DFT results

r2SCAN+rVV10 predicts that wz-ZnO with a cation-site Cd concentration of 8.33% ((0001)-oriented film at -3% biaxial strain, single Zn44Cd4O48 special quasirandom structure) has a Zn effective coordination number of 4.0, a mean Zn bond length of 1.952 Å, a Cd effective coordination number of 4.0, a mean Cd bond length of 2.148 Å, an O effective coordination number of 3.9 and a mean O bond length of 1.960 Å.